Computed values

Formula & Symmetry & Case & Functional & Remark & Result \\
\hline
RbAlSiO4 & P63 & -3% uniaxial strain along [11-20] & GGA-PBE & doubtful & hole eff. mass (directional harmonic avg.) 1.984 m₀ \\
ordered Mg$_{0.375}$Zn$_{0.625}$S$_{0.125}$Se$_{0.875}$ & Pm & - & GGA-PBE & - & hole eff. mass (directional harmonic avg.) 0.348 m₀ \\
ordered Mg$_{0.5}$Cd$_{0.5}$S & R$\bar{3}$m & [11$\bar{2}$0] axis strained uniaxially by -0.8% & PBE+D4 & - & hole eff. mass (directional harmonic avg.) 0.725 m₀; E$_{strained}$ − E$_{unstrained}$ 0.426 meV per atom; uniaxial stress σ (positive in tension) -0.917 GPa \\
HfSiC$_2$ & Cm & sheared by +6.75% between the [010] and [100] axes & GGA-PBEsol & - & hole eff. mass (directional harmonic avg.) 1.517 m₀; E$_{strained}$ − E$_{unstrained}$ 8.963 meV per atom; shearing stress 3.253 GPa \\
Al$_3$P$_2$As & P3m1 & - & GGA-PBEsol & - & hole eff. mass (directional harmonic avg.) 0.308 m₀ \\
Y2CH2 & I-4m2 & - & mBJ & - & hole eff. mass (directional harmonic avg.) 0.498 m₀ \\
cubic AlLaO$_3$ & Pm$\bar{3}$m & [110] axis strained uniaxially by -2% & SCAN & doubtful & hole eff. mass (directional harmonic avg.) 0.934 m₀ \\
ZrGe2O6 & C222 & - & r²SCAN & doubtful & hole eff. mass (directional harmonic avg.) 3.450 m₀ \\
Mo4S3Te5 & Cm & - & LDA & doubtful: the gap is so narrow that the bands may be inverted & hole eff. mass (directional harmonic avg.) 1.157 m₀ \\
Zn$_3$Pb$_5$S$_7$Se & P3m1 & - & GGA-PBE & - & hole eff. mass (directional harmonic avg.) 1.700 m₀ \\
Zn$_2$MgS$_3$ & Pmn2$_1$ & constrained to the MgCd$_2$S$_3$ lattice & LDA & - & hole eff. mass (directional harmonic avg.) 0.426 m₀ \\
HfGe$_2$SiO$_8$ & Pmmm & - & mBJ & - & hole eff. mass (directional harmonic avg.) 2.165 m₀ \\
NbLiS$_3$ & R$\bar{3}$ & [1$\bar{1}$00] axis strained uniaxially by +0.75% & WC & - & hole eff. mass (directional harmonic avg.) 0.827 m₀ \\
ordered LuIn$_{0.5}$Ga$_{0.5}$O$_3$ & P$\bar{6}$m2 & - & GGA-PBEsol & - & hole eff. mass (directional harmonic avg.) 1.217 m₀ \\
ScLaO$_3$ & P3m1 & at a pressure of 4 GPa & AM05 & doubtful & hole eff. mass (directional harmonic avg.) 2.041 m₀ \\
α-TiNBr & Pmmn & (001) plane strained biaxially by +1.5% & WC & doubtful & hole eff. mass (directional harmonic avg.) 0.243 m₀ \\
HfSi$_2$O$_6$ & C222 & constrained to the TiSi$_2$O$_6$ lattice & GGA-PBE & doubtful & hole eff. mass (directional harmonic avg.) 1.707 m₀ \\
GaTe & - & sheet & GGA-PBE & - & hole eff. mass (directional harmonic avg.) 1.736 m₀ \\
ordered Ta$_{1.5}$Nb$_{0.5}$O$_5$ & Pmm2 & (001) plane strained biaxially by +1.5% & GGA-PBE & - & hole eff. mass (directional harmonic avg.) 1.914 m₀; E$_{strained}$ − E$_{unstrained}$ 5.977 meV per atom; average of the two in-plane principal stresses (tension taken as positive) 5.330 GPa \\
Ge$_2$SbScTe$_5$ & P3m1 & - & GGA-PBEsol & - & hole eff. mass (directional harmonic avg.) 0.130 m₀ \\
ordered Cd$_{0.4}$Zn$_{0.6}$S$_{0.8}$Se$_{0.2}$ & R3m & (0001) plane strained biaxially by -1.2% & GGA-PBE & - & hole eff. mass (directional harmonic avg.) 0.350 m₀; E$_{strained}$ − E$_{unstrained}$ 2.288 meV per atom; average of the two in-plane principal stresses (tension taken as positive) -1.330 GPa \\
cubic SbNa3 & Fm-3m & - & SCAN & - & hole eff. mass (directional harmonic avg.) 0.256 m₀ \\
zinc-blende GeC & - & (001) plane strained biaxially by +2% & LDA & - & hole eff. mass (directional harmonic avg.) 0.341 m₀; E$_{strained}$ − E$_{unstrained}$ 10.64 meV per atom; average of the two in-plane principal stresses (tension taken as positive) 7.003 GPa \\
Al$_3$B$_5$N$_8$ & Imm2 & - & rev-vdW-DF2 & doubtful & hole eff. mass (directional harmonic avg.) 1.136 m₀ \\
PdCaF$_4$ & I4/mcm & - & GGA-PBEsol & doubtful & hole eff. mass (directional harmonic avg.) 4.242 m₀ \\
ordered Hf$_{0.5}$Ti$_{0.5}$O$_2$ & Pmc2$_1$ & (100) plane strained biaxially by +0.75% & r²SCAN & - & hole eff. mass (directional harmonic avg.) 3.506 m₀; E$_{strained}$ − E$_{unstrained}$ 0.915 meV per atom; average of the two in-plane principal stresses (tension taken as positive) 1.100 GPa \\
SnSi$_2$Ge$_3$ & Cc & (001) plane strained biaxially by -1.5% & GGA-PBE & - & hole eff. mass (directional harmonic avg.) 0.088 m₀; E$_{strained}$ − E$_{unstrained}$ 5.728 meV per atom; average of the two in-plane principal stresses (tension taken as positive) -2.486 GPa \\
cubic ZrBaO$_3$ & - & [001] axis strained uniaxially by +1.5% & GGA-PBE & doubtful & hole eff. mass (directional harmonic avg.) 1.276 m₀ \\
Mg2InAl3O8 & Cm & -1.6% biaxial strain in the (100) plane & PBEsol+D3(BJ) & - & hole eff. mass (directional harmonic avg.) 3.760 m₀ \\
Ga$_5$InN$_6$ & P31m & under biaxial strain of +2% in the (10$\bar{1}$0) plane, other dimensions fixed & GGA-PBEsol & - & hole eff. mass (directional harmonic avg.) 0.311 m₀; E$_{strained}$ − E$_{unstrained}$ 11.88 meV per atom; average of the two in-plane principal stresses (tension taken as positive) 7.824 GPa \\
ordered In$_{0.5}$Al$_{0.5}$P$_{0.75}$As$_{0.25}$ & Pm & - & GGA-PBEsol & - & hole eff. mass (directional harmonic avg.) 0.208 m₀; G$_{VRH}$ 36.23 GPa; modulus of elasticity (Hill average) 93.10 GPa; ν$_H$ 0.285; theoretical Vickers hardness (H$_v$, empirical model) 5.470 GPa \\
ordered WSe$_{1.5}$Te$_{0.5}$ & P$\bar{6}$m2 & P3m1 configuration, 15% heteroatomic pairs & LDA & doubtful & hole eff. mass (directional harmonic avg.) 0.566 m₀ \\